Simulation summary

r2SCAN+rVV10 predicts that the reaction PH3(g) → PH2* + H* (dissociative adsorption; PH2 goes to the Ga atom and H to the Bi atom) at two bonded surface atoms (bare Ga and bare Bi) on clean GaAs(110) surface (1.35 nm² cell) has a net Bader charge of the reacting Bi atom at the saddle point of -0.08 e, a net Bader charge of the reacting Ga atom at the saddle point of 0.69 e, a net Bader charge of the reacting P atom at the saddle point of 0.82 e and a net Bader charge of the reacting H atom at the saddle point of -0.19 e.
LDA + Kubo-Greenwood on PBEsol geometries predicts that Zn randomly substituted for W in W [Im3̄m, No. 229] (3.0 per 100 lattice sites, atoms at rest, averaged over directions) (remark: spin-orbit coupling, which is left out, would probably raise it) has a ρ_res of 23.2 micro-ohm cm and a ρ_res/c (c = defect concentration) of 7.7 μΩ cm per % of sites.
PBEsol on HSE06 geometries gives a Ta atom occupying a Hf lattice site complexed with a Mg atom occupying a Hf lattice site in ferroelectric orthorhombic HfO₂ (charge -2, spin 1/2, about C1 symmetry, nucleus: Hf with 7 O at 2.05 to 2.25 Å, 3.56 Å from the atom with the most spin) (remark: the electron may be partly the host's own) an integrated spin magnetization in the atom's Voronoi volume of 0.005 electrons.
PBEsol ΔSCF on r2SCAN+rVV10 geometries gives a Si atom (bonded to 4 Br) of intact adsorbed SiBr4 on clean Ru(0001) (coverage 0.99 per nm²) (remark: its lab check passed, but had no case like this; at best metastable, as a reacted form is lower) an E_B(Si 2p3/2) (E_F = 0, calibrated to one experimental line) of 101.64 eV.